First-principles data

HSE06 ΔSCF on r2SCAN geometries predicts that the Sr-Ta pair (Sr$_{\mathrm{Hf}}$–Ta$_{\mathrm{Hf}}$) in monoclinic HfO$_2$ (P2$_1$/c, no. 14) (charge -1, atom: Ta with 7 O at 1.90 to 2.25 Å, part of the defect) (remark: such values missed their lab check, which had only other elements; the frozen core may make Ta's shifts 10 to 20% too large) has a Ta 4f binding energy minus that of tantalum substituting for hafnium in charge state +1 of -0.65 eV.
r2SCAN ΔSCF gives a Ta atom (bonded to 1 O at 2.02 Å and 5 N at 2.14 to 2.34 Å; bonded to the added O; 4.3 Å into the electrode from the electrode's other outer plane) at interstitial O (3.3 Å into the electrode from the electrode's outer plane) in a stack of sandwich of non-crystalline Al$_2$O$_3$ between TaN(001) slabs (oxygen content raised by 4.8 atoms per nm²) (remark: atoms' shifts narrowly missed their lab check; one small model of the interface; the stack has a lower, rebuilt form; includes a wider rearrangement of the stack) a Ta 4f core-level shift (CLS) referenced to the same atom in the defect-free cell of 0.08 eV.